In1 P3 Ti4 (space group P6_3/mmc)
functional: DFT-PBEsol
energy of formation: -1.0 eV/atom

Fe1 Lu1 Zn4 (space group F-43m)
functional: DFT-PBEsol
energy of formation: -0.1 eV/atom

MgAgCd2Te4 (space group Ama2)
functional: PET-MAD-S 1.6 (machine-learned potential)
energy of formation: -0.5 eV/atom

Ag1 Cu2 Mn1 Se4 (space group Ama2)
functional: MACE-MPA-0 (machine-learned potential)
energy of formation: -0.2 eV/atom

Al1 Cu3 Ti1 (space group R-3m), R-3m site ordering, fraction of unlike pairs = 37%
functional: DFT (r2SCAN)
energy of formation: -0.1 eV/atom

Ti2CrN (space group P63/mmc)
functional: PET-OMat-S (machine-learned potential)
energy of formation: -0.8 eV/atom

C14H26PdO6 (space group P-1)
functional: DFT (r2SCAN)
remark: doubtful: it includes the strain energy of another functional's geometry
energy of formation: -0.4 eV/atom

O4 Sn1 V1 (space group Pmc2_1)
functional: DFT-PBEsol
energy of formation: -1.9 eV/atom

BaIn6Si2 (space group P4/mmm)
functional: PET-OMAD-S (machine-learned potential)
energy of formation: -0.1 eV/atom

C1 Ni2 P2 Sr2 (space group C2/m)
functional: optB88-vdW
remark: doubtful: it includes the strain energy of another functional's geometry
energy of formation: -0.6 eV/atom

Fe5 Pd1 Pt6 (space group Cmmm)
functional: TM
remark: doubtful: it includes the strain energy of another functional's geometry
energy of formation: -0.2 eV/atom

Ir6 Nb1 Ta1 (space group P-6m2)
functional: optB88-vdW
remark: doubtful: it includes the strain energy of another functional's geometry
energy of formation: -0.7 eV/atom

HfCo3 (space group Pm-3m)
functional: DFT-PBEsol
energy of formation: -0.2 eV/atom

Hf1 O6 Sn1 Zn2 (space group R3)
functional: DFT (r2SCAN)
energy of formation: -2.4 eV/atom

B1 Ni2 Rh4 Ti2 (space group I4/mmm)
functional: SCAN+rVV10
remark: doubtful: it includes the strain energy of another functional's geometry
energy of formation: -0.7 eV/atom

Re1 S6 Se2 Ta3 (space group Imm2)
functional: DFT (LDA)
remark: doubtful: it includes the strain energy of another functional's geometry
energy of formation: -1.1 eV/atom

zirconium germanate (space group I-4m2)
functional: hybrid DFT (HSE06)
energy of formation: -2.5 eV/atom

C7H4Br2O (space group P21/m)
functional: rVV10
energy of formation: -0.1 eV/atom

Mo4 N4 Zr1 (space group I4/m)
functional: DFT-PBEsol
energy of formation: -0.6 eV/atom

C7H3F2P (space group P21/m)
functional: SevenNet-l3i5+D3(BJ) (machine-learned potential)
remark: doubtful: it relaxed to a cell whose proportions differ from the given one's by over 8%
energy of formation: -0.1 eV/atom

Ba2 O7 Ru2 (space group Fd-3m)
functional: DFT-PBEsol
energy of formation: -1.6 eV/atom

BaSr3O4 (space group Cmmm)
functional: vdW-DF2
energy of formation: -3.2 eV/atom

NdRu2AsP (space group I4mm)
functional: DFT (r2SCAN)
energy of formation: -1.0 eV/atom

Ba1 Ca1 Cl1 P1 (space group R3m)
functional: PET-MAD-S 1.6 (machine-learned potential)
energy of formation: -1.9 eV/atom

zinc molybdate (space group I4_1/a)
functional: DFT (r2SCAN)
energy of formation: -1.9 eV/atom
expt.: ZnMoO4 (P-1): formation enthalpy = -1139.7 kJ/mol

PdAuAl2 (space group Fm-3m)
functional: r²SCAN+rVV10
remark: doubtful: it includes the strain energy of another functional's geometry
energy of formation: -0.6 eV/atom

Ga4C3 (space group R-3m)
functional: hybrid DFT (HSE06)
remark: doubtful: it includes the strain energy of another functional's geometry
energy of formation: 0.5 eV/atom

Pb2 Si3 Sn3 (space group P3m1)
functional: mBEEF
remark: doubtful: it includes the strain energy of another functional's geometry
energy of formation: 0.3 eV/atom

Ba2GeO4 (space group Ama2)
functional: DFT (LDA)
remark: doubtful: it includes the strain energy of another functional's geometry
energy of formation: -2.8 eV/atom

Pd1 Sn1 Ti6 (space group P-3)
functional: DFT-PBEsol
energy of formation: -0.4 eV/atom

Ge2 Ni1 Pt1 Si2 Zr4 (space group Cm)
functional: hybrid DFT (HSE06)
energy of formation: -1.0 eV/atom

S1 Sb2 Te2 (space group R-3m)
functional: GAM
remark: doubtful: it includes the strain energy of another functional's geometry
energy of formation: 0.0 eV/atom